Co2Ni3Si10 (C2/m) | r²SCAN | density of states within about 0.4 eV of the Fermi level 0.175 states/eV per atom
NbWS2Se2 (P-6m2) | GFN1-xTB (tight binding) (remark: doubtful: it relaxed to a cell whose proportions differ from the given one's by over 8%) | density of states within about 0.4 eV of the Fermi level 0.566 states/eV per atom
orthorhombic TNSe | PBE+D3(BJ) | density of states within about 0.4 eV of the Fermi level 0.265 states/eV per atom
Re2RuB2 (P4/mbm) | TPSS | density of states within about 0.4 eV of the Fermi level 0.568 states/eV per atom
Ta5NbC6 (Pmmm), molybdenum atom occupying a tantalum lattice site (site 3 of 3), 10% Mo | vdW-DF2 | density of states within about 0.4 eV of the Fermi level 0.365 states/eV per atom
tungsten(IV) telluride (Pmn2_1), arsenic atom occupying a tellurium lattice site (site 3 of 4), 1 in 16 | PBE+D3(BJ) | density of states within about 0.4 eV of the Fermi level 0.295 states/eV per atom
Ta2WMoS8 (Pmm2), Cl substituting for S (next to 1 Mo and 2 Ta), 6.25% Cl | PBE+D3(BJ) | density of states within about 0.4 eV of the Fermi level 0.336 states/eV per atom
Si5C4Ge (Cm), neutral C vacancy (site 3 of 4), 30-atom cell | GGA-PBE | density of states within about 0.4 eV of the Fermi level 0.111 states/eV per atom
Cu3Se2 (P-421m), P substituting for Se, 25% P | GGA-PBE (remark: doubtful: the average over energy may be far from the value at the Fermi level itself, and can even change the other way) | density of states within about 0.4 eV of the Fermi level 0.521 states/eV per atom
Ga2NP (P3m1), neutral native nitrogen interstitial, 36-atom cell | GGA-PBEsol | density of states within about 0.4 eV of the Fermi level 0.153 states/eV per atom
Pt3Ni5Si8 (Pm), neutral Ni vacancy (site 4 of 5), 32-atom cell | GGA-PBE | density of states within about 0.4 eV of the Fermi level 0.304 states/eV per atom
Hf2Mo2C3 (R3m), iron atom occupying a molybdenum lattice site (3-fold site), 1 in 8 | r²SCAN | density of states within about 0.4 eV of the Fermi level 0.386 states/eV per atom
ThCr2Si2-type YIr2Si2, tin atom occupying a silicon lattice site, 1 in 10 | GGA-PBEsol | density of states within about 0.4 eV of the Fermi level 0.331 states/eV per atom
D019 Ni3Sn | GGA-PBEsol | density of states within about 0.4 eV of the Fermi level 0.746 states/eV per atom
Li2NbOsO6 (R3), Pt substituting for Li (site 1 of 2), 1 in 8 | optB88-vdW (remark: doubtful) | density of states within about 0.4 eV of the Fermi level 0.515 states/eV per atom
tungsten mononitride (P6_3mc), neutral vacancy on the nitrogen sublattice, 36-atom cell | GGA-PBEsol | density of states within about 0.4 eV of the Fermi level 0.649 states/eV per atom
Ta2NbIr (Fm-3m), hafnium atom occupying a niobium lattice site, 1 in 8 | GGA-PBEsol | density of states within about 0.4 eV of the Fermi level 0.532 states/eV per atom
CsCl-type NiMn | GGA-PBE | density of states within about 0.4 eV of the Fermi level 0.744 states/eV per atom | spin polarisation near the Fermi level -44.11 % | largest spin moment on one atom 3.356 μB
Ga2NAs (P3m1), neutral vacancy on the gallium sublattice (4-fold site), 36-atom cell | r²SCAN | density of states within about 0.4 eV of the Fermi level 0.131 states/eV per atom
NbMoSe2Te2 (P-6m2), neutral tellurium-on-selenium antisite defect, 24-atom cell | rev-vdW-DF2 | density of states within about 0.4 eV of the Fermi level 0.466 states/eV per atom
Hf2CN (Pm), vanadium atom occupying a hafnium lattice site (site 1 of 6), 8.33% V | r²SCAN | density of states within about 0.4 eV of the Fermi level 0.260 states/eV per atom
Pt3Se2Te4 (Cm), neutral vacancy on the platinum sublattice (next to 1 Se and 5 Te), 27-atom cell | r²SCAN (remark: doubtful: the average over energy may be far from the value at the Fermi level itself, and can even change the other way) | density of states within about 0.4 eV of the Fermi level 0.272 states/eV per atom
Mg2Cu (Fddd) | DFT-LDA | density of states within about 0.4 eV of the Fermi level 0.307 states/eV per atom
Pt2Si3 (P6_3/mmc), neutral silicon-on-platinum antisite defect, 30-atom cell | GGA-PBE | density of states within about 0.4 eV of the Fermi level 0.302 states/eV per atom